Computed values

1. aminated monoclinic HfO₂ (001), bearing 3.8 bridging NH₂ per nm² and 3.8 bridging OH per nm², etch step *Hf + *OH + HBr(g) → *Hf-Br + H2O(g) (HBr turning OH into H2O), lateral cell area of 1.06 nm²: r²SCAN+rVV10 (remark: the surface is metastable, as it has a lower form) Bader charge of the reacting O atom at the transition state -1.31 e, Bader charge of the reacting Br atom at the transition state -0.46 e, Bader charge of the reacting H atom at the transition state 0.37 e
2. OH-terminated amorphous SiO₂ (4.1 OH nm⁻²), reaction O-[C5H13O2Si]* + Hf(NEtMe)4 → O-Hf(NEtMe)3* + [C5H13O2Si]NEtMe (Hf(NEtMe)4 = tetrakis(ethylmethylamido)hafnium) at a full inhibitor layer of trimethoxy(propyl)silane (bound by Si(nPr)(OMe)3 + H* → SiC5H13O2* + CH4O; 2.8 per nm²), less one molecule per cell,, lateral cell area: 1.45 nm²: r²SCAN+rVV10 (remark: one patch of a glass that a learned potential made; the slab has a lower form) Bader charge of the reacting O atom at the transition state -1.58 e, Bader charge of the reacting Si atom at the transition state 3.14 e, Bader charge of the reacting Hf atom at the transition state 2.48 e, Bader charge of the reacting N atom at the transition state -1.47 e
3. α-Al₂O₃(0001), hydroxylated, 15.3 bridging OH groups/nm², reaction O-H* + (O)2MoF4* → (O)3MoF3* + HF (later ligand exchange; following O-H* + MoF6 → O-MoF5* + HF and then O-H* + O-MoF5* → (O)2MoF4* + HF; the grafted Mo is bonded to two O and one OH of the surface), 1.37 nm² slab cell: r²SCAN+rVV10 Bader charge of the reacting O atom at the transition state -1.44 e, Bader charge of the reacting H atom at the transition state 0.68 e, Bader charge of the reacting Mo atom at the transition state 3.00 e, Bader charge of the reacting F atom at the transition state -0.75 e
4. amorphous TiO2 with 4.1 OH per nm², reaction O-[C3H9Si]* + Ti(NMe2)4 → O-Ti(NMe2)3* + [C3H9Si]NMe2 (Ti(NMe2)4 = tetrakis(dimethylamido)titanium) at a full inhibitor layer of (dimethylamino)trimethylsilane (bound by SiMe3(NMe2) + H* → SiC3H9* + C2H7N; 3.4 per nm²), 1.46 nm² cell: r²SCAN+rVV10 (remark: an unconfirmed saddle; one patch of a glass that a learned potential made) Bader charge of the reacting O atom at the transition state -1.32 e, Bader charge of the reacting Si atom at the transition state 3.01 e, Bader charge of the reacting Ti atom at the transition state 2.06 e, Bader charge of the reacting N atom at the transition state -1.32 e
5. amorphous InGaZnO4 with 6.9 OH per nm², reaction O-H* + O-SiHCl2* → (O)2SiHCl* + HCl (later ligand exchange; following O-H* + SiHCl3 → O-SiHCl2* + HCl; the grafted Si is bonded to one O of the surface), 1.16 nm² cell: r²SCAN+rVV10 (remark: one patch of a glass that a learned potential made; the saddle covers only part of the step) Bader charge of the reacting O atom at the transition state -1.34 e, Bader charge of the reacting H atom at the transition state 0.61 e, Bader charge of the reacting Si atom at the transition state 3.07 e, Bader charge of the reacting Cl atom at the transition state -0.78 e
6. amorphous Si₂N₂O (1.7 NH₂/nm², 3.4 OH/nm², 3.4 NH/nm²), reaction O-H* + PH2(tBu) → O-PH(tBu)* + H2 (PH2(tBu) = (tert-butyl)phosphine), lateral cell area: 1.18 nm²: r²SCAN+rVV10 (remark: one patch of a glass that a learned potential made; the slab has a lower form) Bader charge of the reacting O atom at the transition state -1.46 e, Bader charge of the reacting P atom at the transition state 1.43 e
7. hydroxylated monoclinic ZrO₂(-111) facet bearing 4.5 bridging OH groups per square nanometer, reaction C4H12NOSi* + H2 → C4H13NOSi + H* at a full inhibitor layer of bis(dimethylamino)dimethylsilane (bound by SiMe2(NMe2)2 + H* → SiC4H12N* + C2H7N; 2.3 per nm²), lateral cell area: 1.33 nm²: r²SCAN+rVV10 Bader charge of the reacting O atom at the transition state -1.48 e, Bader charge of the reacting N atom at the transition state -1.45 e